Calculated properties

Task: estimate the optB88-vdW result for Ag5Li3 in P4/mmm (+1% biaxial strain in the (110) plane, other dimensions held).
Answer: near-Fermi-level density of states (DOS, window half-width ≈ 0.2 eV) 0.357 states/eV per atom

Q: What does OFR2 give for KHg<sub>4</sub>Bi<sub>3</sub> in P4/mmm (-4.5% biaxial strain parallel to (001)) (remark: doubtful)?
A: The near-Fermi-level density of states (DOS, window half-width ≈ 0.2 eV) is 0.481 states/eV per atom.

Task: estimate the HSE06 result for MgSc<sub>2</sub>Ru in P4/mmm.
Answer: near-Fermi-level density of states (DOS, window half-width ≈ 0.2 eV) 0.314 states/eV per atom, average electron speed at the Fermi level 4.911 10⁵ m/s, VRH shear modulus G 46.49 GPa, Young's modulus (Voigt–Reuss–Hill average) 115.2 GPa, C<sub>11</sub> 202.2 GPa and C<sub>12</sub> 27.14 GPa

Q: What does PBEsol give for silicon carbide (SiC) in P-4m2?
A: The near-Fermi-level density of states (DOS, window half-width ≈ 0.2 eV) is 0.244 states/eV per atom.